Formula; Case; Method; Remark; Result
HCOOH* dissociation to COOH* + H* on CH2CHCHCH2/Mo(110) with 1.8 CH2CHCHCH2 species/nm²; 1.12 nm² cell; harmonic transition-state theory on optB88-vdW//rev-vdW-DF2; "the same calculation in rev-vdW-DF2 missed its lab check on clean surfaces' barriers; the layer has a lower arrangement that the search missed; the barrier may be too high, as the path starts above the reactants' lowest state"; "log10 k_fwd (s⁻¹) at 200 °C 10.2; log10 k_fwd (s⁻¹) at 300 °C 10.8; log10 k_fwd (s⁻¹) at 400 °C 11.2; base-10 logarithm of the per-site reverse rate constant in s⁻¹ at 300 °C and unit coverages 4.3"
RuO4* dissociation to RuO3* + O* on NH/Ru(10-15) with 8.9 NH species/nm²; 1.35 nm² cell; harmonic transition-state theory on optB88-vdW//rev-vdW-DF2; "the same calculation in rev-vdW-DF2 missed its lab check on clean surfaces' barriers; the layer rearranges into a higher form than its reference, and a lower one may exist; no saddle, as the path falls straight to the products; may be too fast, as any rise to the separated fragments isn't counted; further bonds break past the saddle"; "log10 k_fwd (s⁻¹) at 200 °C 8.8; log10 k_fwd (s⁻¹) at 300 °C 9.4; log10 k_fwd (s⁻¹) at 400 °C 9.9; log10 of the reactive sticking coefficient at 300 °C, neglecting site blocking by the layer 0.0"
the reaction Ti(CH3CH(CH3)O)4* → Ti(CH3CH(CH3)O)3* + CH3CH(CH3)O* on Si-terminated C54-TiSi2(111) precovered with 8.8 Si per nm²; 1.82 nm² cell; harmonic transition-state theory on optB88-vdW//rev-vdW-DF2; "the same calculation in rev-vdW-DF2 missed its lab check on clean surfaces' barriers; the search may have missed a lower arrangement of the layer; the path may rise further; only an estimate, as no saddle converged; may be too fast, as any rise to the separated fragments isn't counted"; "log10 k_fwd (s⁻¹) at 200 °C 8.4; log10 k_fwd (s⁻¹) at 300 °C 9.1; log10 k_fwd (s⁻¹) at 400 °C 9.6; log10 of the reactive uptake coefficient per gas-surface collision at T = 300 °C 0.0"
fragmentation of surface-bound Ta(CH3)3Cl2 into surface-bound Ta(CH3)2Cl2 and CH3 on aluminum-terminated Al3Ta(110) with 17.2 predeposited aluminum atoms per square nanometer; 1.4 nm² cell; harmonic transition-state theory on rev-vdW-DF2; "this method missed its lab check on clean surfaces' barriers; may be too fast, as any rise to the separated fragments isn't counted; DFT didn't follow the whole path"; "log10 k_fwd (s⁻¹) at 200 °C 5.3; log10 k_fwd (s⁻¹) at 300 °C 6.4; log10 k_fwd (s⁻¹) at 400 °C 7.3; log10 of the reactive uptake coefficient per gas-surface collision at T = 300 °C -6.8"
H abstraction from the hfac ligand, Rh(hfac)(CO)2* → Rh(CF3C(O)CC(CF3)O)(CO)2* + H*, on Si-covered Rh(211) (4.5 nm⁻²); 1.78 nm² cell, hfac: hexafluoroacetylacetonate; harmonic transition-state theory on RPBE//rev-vdW-DF2; may be too fast, as any rise to the separated fragments isn't counted; "log10 k_fwd (s⁻¹) at 200 °C 4.0; log10 k_fwd (s⁻¹) at 300 °C 5.5; log10 k_fwd (s⁻¹) at 400 °C 6.6; log10 of the reactive uptake coefficient per gas-surface collision at T = 300 °C -10.5"
dissociation of adsorbed SiH4 into SiH3* and H* on Si-terminated Mo3Si(110) bearing 3.7 N(CH3)2 per nm²; 1.35 nm² cell; harmonic transition-state theory on RPBE//rev-vdW-DF2; "the layer rearranges into a higher form than its reference, and a lower one may exist; the search may have missed a lower arrangement of the layer"; "log10 k_fwd (s⁻¹) at 200 °C 6.5; log10 k_fwd (s⁻¹) at 300 °C 7.7; log10 k_fwd (s⁻¹) at 400 °C 8.6; base-10 logarithm of the per-site reverse rate constant in s⁻¹ at 300 °C and unit coverages 13.1; log10 of the reactive sticking coefficient at 300 °C, neglecting site blocking by the layer -6.2"
the reaction Ir(CH2CHCH2)3* + O* → Ir(CH2CHCH2)2* + CH2CH(CH2)O* on Ir(111) precovered with 5.0 O per nm²; 1.61 nm² cell; harmonic transition-state theory on rev-vdW-DF2; "this method missed its lab check on clean surfaces' barriers; a lower path may have been missed; only an estimate, as no saddle converged; may be too fast, as any rise to the separated fragments isn't counted"; "log10(k_f/s⁻¹) at 200 °C, per site at unit coverages 3.0; log10(k_f/s⁻¹) at 300 °C, per site at unit coverages 4.6; log10(k_f/s⁻¹) at 400 °C, per site at unit coverages 5.7"
the reaction AlH2(N(CH3)3)* → AlH2* + N(CH3)3* on Al/Cu-terminated η2-CuAl(001) (axes b < c < a); -; harmonic transition-state theory on optB88-vdW//rev-vdW-DF2; the same calculation in rev-vdW-DF2 missed its lab check on barriers; "log10 k_fwd (s⁻¹) at 200 °C 5.8; log10 k_fwd (s⁻¹) at 300 °C 7.2; log10 k_fwd (s⁻¹) at 400 °C 8.2; base-10 logarithm of the per-site reverse rate constant in s⁻¹ at 300 °C and unit coverages 6.9"
splitting of surface-bound PH into adsorbed hydrogen and phosphorus atoms on Cu(111); -; harmonic transition-state theory on rev-vdW-DF2; this method missed its lab check on barriers; "log10 k_fwd (s⁻¹) at 200 °C 9.2; log10 k_fwd (s⁻¹) at 300 °C 9.9; log10 k_fwd (s⁻¹) at 400 °C 10.4; base-10 logarithm of the per-site reverse rate constant in s⁻¹ at 300 °C and unit coverages 9.3"
Langmuir–Hinshelwood step WCl5* + AlH3Cl* → WHCl5* + AlH2Cl* on W(110); -; harmonic transition-state theory on RPBE//rev-vdW-DF2; "the path's real top is probably higher; only an estimate, as no saddle converged"; "log10(k_f/s⁻¹) at 200 °C, per site at unit coverages 1.3; log10(k_f/s⁻¹) at 300 °C, per site at unit coverages 3.4; log10(k_f/s⁻¹) at 400 °C, per site at unit coverages 4.7"
reaction Ti(N(CH3)2)3(Cp)* + H* → Ti(N(CH3)2)3* + CpH* on N/Ti-terminated TiN(100); -; harmonic transition-state theory on rev-vdW-DF2; "this method missed its lab check on barriers; the path may rise further; a lower path, on which other bonds change too, may exist; only an estimate, as no saddle converged"; "log10(k_f/s⁻¹) at 200 °C, per site at unit coverages -4.4; log10(k_f/s⁻¹) at 300 °C, per site at unit coverages -0.7; log10(k_f/s⁻¹) at 400 °C, per site at unit coverages 1.9"
SiHCl3* → SiHCl2* + Cl* on the Si-terminated tetragonal MoSi2(112) surface with 4.0 PF3/nm² preadsorbed; 1.24 nm² cell; harmonic transition-state theory on rev-vdW-DF2; "this method missed its lab check on clean surfaces' barriers; an adsorbed state may be short-lived; the layer has a lower arrangement that the search missed; the search may have missed a lower arrangement of the layer; only an estimate, as no saddle converged"; "log10 k_fwd (s⁻¹) at 200 °C 4.6; log10 k_fwd (s⁻¹) at 300 °C 5.8; log10 k_fwd (s⁻¹) at 400 °C 6.6"
splitting of chemisorbed CH3CCHCCH3 into adsorbed CH3CCHCCH2 and a hydrogen adatom on Al-terminated Ni2Al3(10-11); -; harmonic transition-state theory on r2SCAN+rVV10//rev-vdW-DF2; the same calculation in rev-vdW-DF2 missed its lab check on barriers; "log10 k_fwd (s⁻¹) at 200 °C 1.2; log10 k_fwd (s⁻¹) at 300 °C 3.2; log10 k_fwd (s⁻¹) at 400 °C 4.6; base-10 logarithm of the per-site reverse rate constant in s⁻¹ at 300 °C and unit coverages 3.2"
the reaction Al(CH3)2Cl* → Al(CH3)2* + Cl* on Al-terminated RuAl(100) precovered with 6.5 CH3 per nm²; 1.07 nm² cell; harmonic transition-state theory on r2SCAN+rVV10//rev-vdW-DF2; "the same calculation in rev-vdW-DF2 missed its lab check on clean surfaces' barriers; an adsorbed state may be short-lived; the saddle has no imaginary mode on a rigid slab; the layer rearranges into a higher form than its reference, and a lower one may exist; may be too fast, as any rise to the separated fragments isn't counted"; "log10 k_fwd (s⁻¹) at 200 °C -0.6; log10 k_fwd (s⁻¹) at 300 °C 1.1; log10 k_fwd (s⁻¹) at 400 °C 2.3"
reaction HfH(cyclo[CCHCHCHCH])(NH)* → HfH(cyclo[CCHCHCHCH])* + NH* on Hf/N-terminated HfN(100); -; harmonic transition-state theory on r2SCAN+rVV10//rev-vdW-DF2; the same calculation in rev-vdW-DF2 missed its lab check on barriers; "log10 k_fwd (s⁻¹) at 200 °C -10.8; log10 k_fwd (s⁻¹) at 300 °C -6.8; log10 k_fwd (s⁻¹) at 400 °C -3.9; base-10 logarithm of the per-site reverse rate constant in s⁻¹ at 300 °C and unit coverages 9.9"
the reaction AlH2(CH3)* → AlH(CH3)* + H* on Al/Cu-terminated θ-CuAl2(101); -; harmonic transition-state theory on RPBE//rev-vdW-DF2; -; "log10 k_fwd (s⁻¹) at 200 °C 11.1; log10 k_fwd (s⁻¹) at 300 °C 11.4; log10 k_fwd (s⁻¹) at 400 °C 11.6; base-10 logarithm of the per-site reverse rate constant in s⁻¹ at 300 °C and unit coverages 9.6; log10 of the reactive uptake coefficient per gas-surface collision at T = 300 °C 0.0"